* amorphous In-Ga-Zn-O (In:Ga:Zn = 1:2:1), O atom (bonded to 2 In and 2 Ga at 1.83 to 2.59 Å), defect-free, melt-quenched sample 5: r2SCAN (remark: such values missed their lab check; a learned potential made the glass) C_Q (e²qQ/h) of ¹⁷O 3.29 MHz, asymmetry parameter of the nuclear quadrupole interaction 0.89
* amorphous Ga-Zn-O with Ga:Zn = 5:1, O atom (bonded to 2 Ga and 2 Zn; to 3 Ga without the defect; 2.52 Å from the defect) at an O vacancy (charge +2; the missing O was bonded to 2 Ga and 1 Zn; nearest metals Zn at 2.2 Å, Ga at 2.4 Å, Ga at 2.9 Å, Zn at 3.3 Å and Ga at 3.3 Å): HSE06 on r2SCAN geometries (remark: such values missed their lab check; a learned potential made the glass; includes a lasting rearrangement of the glass) C_Q (e²qQ/h) of ¹⁷O 4.39 MHz
* amorphous In-Ga-Zn-O (In:Ga:Zn = 1:3:6), O atom (bonded to 1 Ga and 2 Zn; 2.98 Å from the defect) at an O vacancy (charge 0; the missing O was bonded to 1 Ga and 3 Zn; nearest metals Zn at 1.4 Å, Ga at 1.6 Å, Zn at 2.4 Å, Zn at 2.6 Å and Zn at 3.3 Å): r2SCAN (remark: such values missed their lab check; a learned potential made the glass; includes a lasting rearrangement of the glass) C_Q (e²qQ/h) of ¹⁷O 4.80 MHz, asymmetry parameter of the nuclear quadrupole interaction 0.09
* amorphous In-Ga-O with In:Ga = 1:2, O atom (bonded to 2 In and 1 Ga; 3.89 Å from the defect) at an O vacancy with two H 3.5 and 4.1 Å away (charge 0; as two H on metals; the missing O was bonded to 1 In and 2 Ga; the metals nearest to the vacant site are Ga at 2.0 Å, In at 2.0 Å, Ga at 2.3 Å, In at 3.0 Å and In at 3.5 Å): r2SCAN (remark: such values missed their lab check; a learned potential made the glass) C_Q (e²qQ/h) of ¹⁷O 5.72 MHz, asymmetry parameter of the nuclear quadrupole interaction 0.55